First-principles data

When adsorbed H$_{2}$ on Ru(0001) with preadsorbed CH$_{3}$ at 6.9 per nm² (1.02 nm² cell) is calculated with rev-vdW-DF2 (remark: this method missed its lab check on clean surfaces; it may split as it lands), the coverage-induced change in adsorption energy from the clean surface (positive if weaker) is 0.12 eV. We ran r2SCAN+rVV10//rev-vdW-DF2 on BH3 adsorbed on Mo(110) precovered with 2.9 (CH3)3CN per nm² (1.75 nm² cell) (remark: the same calculation in rev-vdW-DF2 missed its lab check on clean surfaces; the clean surface's cell may differ in width) and found that its coverage-induced change in adsorption energy from the clean surface (positive if weaker) is 0.07 eV.